{"formula": "initially clean Si(100)-p(2×2) buckled-dimer surface with Cl at a coverage of 13.5 × 10¹⁴ cm⁻²", "case": "one impact of a neutral 25 eV Ar atom, 0° off-normal, 0 K slab, initial line of flight 1.76 Å from Cl (z = 2.7 Å) and 1.50 Å from Si (z = 7.7 Å), depth z positive into the slab from the outermost host atom", "xc": "r2SCAN molecular dynamics", "remark": "one trajectory, not a mean", "projectile depth after 1.2 fs [Å]": -2.76, "projectile depth after 7.1 fs [Å]": -2.11, "projectile depth after 13 fs [Å]": -1.46, "projectile depth after 19.1 fs [Å]": -0.81, "projectile depth after 25.3 fs [Å]": -0.16, "projectile depth after 31.7 fs [Å]": 0.49}
{"formula": "amorphous SiO2 grafted with 4.1 Si-CH3 per nm²", "case": "one impact of a neutral 25 eV Xe atom, 0° incidence, line of flight 0.98 Å from a H atom sitting 1.2 Å above the top and 1.54 Å from another H atom sitting 1.4 Å above the top, T_slab = 0 K, depths below the topmost host atom (negative above)", "xc": "r2SCAN molecular dynamics", "remark": "one trajectory, not a mean; a learned potential made the glass", "projectile depth after 77.5 fs [Å]": -0.57, "projectile depth after 226.7 fs [Å]": 2.11, "projectile depth after 437.9 fs [Å]": 2.81, "projectile depth after 639.8 fs [Å]": 1.21, "projectile depth after 882.4 fs [Å]": -0.62}